According to one-shot HSE06 on r2SCAN+rVV10 orbitals and geometries, a freestanding (100)-oriented tetragonal HfO2 (P42/nmc) thin film with a thickness of 16 cation layers (orientation given in the axes of a 3.6 × 3.6 × 5.2 Å cell, both faces clean) (remark: not checked against measurements) has a surface formation energy (mean of both faces) of 1.27 J m⁻², an excess energy over the monoclinic bulk crystal (space group P21/c) of 337.8 meV per cation and an energy of the parent bulk crystal relative to the bulk monoclinic (P21/c) phase of 155.5 meV per cation.
According to RPBE ΔSCF on r2SCAN+rVV10 geometries, a Cl atom (bonded to Nb, and to 2 Ru of the surface; one of 2 alike) of intact adsorbed NbCl5 on clean Ru(0001) (0.99 nm⁻² coverage) (remark: not checked against measurements) has a core-level shift (CLS) of Cl 2p3/2, after addition of the surface's pre-adsorption work function, with respect to Cl bonded to Nb and 2.32 Å from its heavy neighbour in the free NbCl5 molecule of -1.59 eV.